Simulation summary

compound & case & theory & remark & standard Gibbs free energy change at 25 °C [kJ/mol] \\
\hline
aqueous conversion of [Fe(C3H6NO3)(H2O)4]²⁺ (octahedral, sextet, ligand bound by 1 alcohol O and 1 carboxyl O, protonated at amine N) to [Fe(C3H7NO3)(OH)(H2O)4]²⁺ (octahedral, sextet, ligand bound by 1 carboxyl O, protonated at alcohol O and amine N) & balanced by liquid water; ligand, in any protonation state: L-serinate & PBE0-D3(BJ)/SMD//B3LYP-D4 with no outer waters & not checked against measurements & 11.9 \\
aqueous conversion of [TeCl4(H2O)2] (octahedral, singlet) to [TeCl4(H2O)] (square pyramidal, singlet) & H₂O(l) used to balance the equation & LC-ωPBE-D3(BJ)/SMD//B3LYP-D4 with no outer waters & not checked against measurements & -11.0 \\
the aqueous conversion of [Cr(C3H2O4)(H2O)4]⁺ (octahedral, quartet, ligand bound by 2 carboxyl O) to [Cr(C3H3O4)(OH)(H2O)4]⁺ (octahedral, quartet, ligand bound by 1 carboxyl O, protonated at carboxyl O) & balanced by liquid water; ligand, in any protonation state: malonate & ωB97M-V/SMD//B3LYP-D4 with no outer waters & not checked against measurements & 32.6 \\
aqueous conversion of [Co(C6H5N3)(H2O)5]³⁺ (octahedral, singlet, ligand bound by 1 ring N, protonated at ring N) to [Co(C6H5N3)(H2O)5]³⁺ (octahedral, quintet, ligand bound by 1 ring N, protonated at ring N) & ligand, in any protonation state: benzotriazole & PBE0-D3(BJ)/SMD//B3LYP-D4 with no outer waters & not checked against measurements & -11.1 \\
aqueous conversion of [Ni(C2H6NO)(H2O)4]⁺ (octahedral, triplet, ligand bound by 1 alcohol O and 1 amine N) to [Ni(C2H7NO)(OH)(H2O)4]⁺ (octahedral, triplet, ligand bound by 1 amine N, protonated at alcohol O) & balanced by liquid water; ligand, in any protonation state: ethanolamine & ωB97M-V/SMD//B3LYP-D4 with no outer waters & not checked against measurements & 5.0 \\
aqueous conversion of [Ti(C6H5O2)(OH)(H2O)4]²⁺ (octahedral, singlet, ligand bound by 1 phenolic O, protonated at phenolic O) to [TiO(C6H6O2)(H2O)4]²⁺ (octahedral, singlet, ligand bound by 1 phenolic OH, protonated at coordinated phenolic O and phenolic O) & balanced by liquid water; ligand, in any protonation state: catecholate & r2SCAN-D4/SMD//B3LYP-D4 with no outer waters & not checked against measurements & 34.9 \\
aqueous conversion of [FeF3(H2O)2]⁻ (trigonal bipyramidal, quintet) to [FeF3(H2O)]⁻ (tetrahedral, quintet) & H₂O(l) used to balance the equation & LC-ωPBE-D3(BJ)/SMD//B3LYP-D4 with no outer waters & not checked against measurements & -9.5 \\
aqueous conversion of [Sb(H2SiO4)(OH)2(H2O)]⁻ (seesaw, singlet, ligand bound by 1 O, protonated at O ×2) to [Sb(H3SiO4)(OH)3]⁻ (seesaw, singlet, ligand bound by 1 O, protonated at O ×3) & balanced by liquid water; ligand, in any protonation state: silicate & PBE0-D3(BJ)/SMD//B3LYP-D4 with no outer waters & not checked against measurements & -6.1 \\
aqueous conversion of [Cu(S2O3)(H2O)3] (square pyramidal, doublet, ligand bound by 1 S and 1 sulfuryl O) to [Cu(S2O3)(H2O)5] (octahedral, doublet, ligand bound by 1 S) & balanced by liquid water; ligand, in any protonation state: thiosulfate & ωB97M-V/SMD//B3LYP-D4 with 12 explicit outer waters and a learned potential's vibrations & not checked against measurements; unsure by about 10 kJ/mol & 21.0 \\
aqueous conversion of [Cu(H2PO4)(H2O)5]⁺ (octahedral, doublet, ligand bound by 1 phosphoryl O, protonated at phosphoryl O ×2) to [Cu(H2PO4)(H2O)3]⁺ (square planar, doublet, ligand bound by 1 phosphoryl O, protonated at phosphoryl O ×2) & balanced by liquid water; ligand, in any protonation state: phosphate & PBE0-D3(BJ)/SMD//B3LYP-D4 with no outer waters & not checked against measurements & 6.1 \\
aqueous conversion of [MoO3(C6H4O2)]²⁻ (square pyramidal, singlet, ligand bound by 2 phenolic O) to [MoO3(C6H4O2)(H2O)]²⁻ (octahedral, singlet, ligand bound by 2 phenolic O) & balanced by liquid water; ligand, in any protonation state: catecholate & ωB97M-V/SMD//B3LYP-D4 with 12 explicit outer waters and a learned potential's vibrations & not checked against measurements; unsure by about 10 kJ/mol & 5.0 \\
aqueous conversion of [Zn(C3H4N2)(OH)(H2O)3]⁺ (trigonal bipyramidal, singlet, ligand bound by 1 ring N, protonated at ring N) to [Zn(C3H4N2)(OH)(H2O)2]⁺ (tetrahedral, singlet, ligand bound by 1 ring N, protonated at ring N) & balanced by liquid water; ligand, in any protonation state: imidazole & ωB97M-V/SMD//B3LYP-D4 with no outer waters & not checked against measurements & -3.0 \\
aqueous conversion of [In(HS)(H2O)5]²⁺ (distorted octahedral, singlet) to [In(HS)(H2O)4]²⁺ (trigonal bipyramidal, singlet) & balanced by liquid water; ligand, in any protonation state: sulfide & ωB97M-V/SMD//B3LYP-D4 with no outer waters & not checked against measurements & 21.3 \\
the aqueous conversion of [Zr(H3SiO4)2(OH)2(H2O)3] (pentagonal bipyramidal, singlet, ligand bound by 2 O, protonated at O ×6) to [Zr(H3SiO4)2(OH)2(H2O)] (trigonal bipyramidal, singlet, ligand bound by 2 O, protonated at O ×6) & balanced by liquid water; ligand, in any protonation state: silicate & r2SCAN-D4/SMD//B3LYP-D4 with no outer waters & not checked against measurements & -1.2 \\
aqueous conversion of [TiOCl2(OH)(H2O)2]⁻ (octahedral, singlet) to [TiOCl2(OH)]⁻ (tetrahedral, singlet) & H₂O(l) used to balance the equation & ωB97M-V/SMD//B3LYP-D4 with 12 explicit outer waters and a learned potential's vibrations & not checked against measurements; unsure by about 10 kJ/mol & 24.0 \\
aqueous conversion of [Co(C2H2O2S)(H2O)4] (octahedral, quartet, ligand bound by 1 carboxyl O and 1 thiol S) to [Co(C2H2O2S)(H2O)2] (tetrahedral, quartet, ligand bound by 1 carboxyl O and 1 thiol S) & balanced by liquid water; ligand, in any protonation state: thioglycolate & ωB97M-V/SMD//B3LYP-D4 with no outer waters & not checked against measurements & 3.6 \\